First-principles data

Within HSEsol, the MgCd2Se2Te (11-20) surface (P3m1) (4.4 Å slab) is found to have an electron affinity of 3.29 eV.